First-principles data

With RPBE on rescaled r2SCAN geometries, we obtain for Ar at a vacancy trap on the Ir sublattice of iridium monosilicide (No. 62) (remark: not checked against measurements; the small cell strains the interstitial, raising its energy) a log10 of the vacancy concentration per host atom required to trap 50% of the Ar at 100 °C of -27.5, a log10 of the vacancy concentration per host atom required to trap 50% of the Ar at 400 °C of -15.3 and a log10 of the vacancy concentration per host atom required to trap 50% of the Ar at 800 °C of -9.7.